- intermetallic TaRh3, (111)-oriented slab, about 11 Å thick, with cobalt in place of the outermost rhodium: DFT-PBEsol avg. NN distance rNN 2.577 Å, thickness d from the bottommost to the topmost atom 8.585 Å, nearest-neighbor distance between a substituted site and the rest of the film 2.527 Å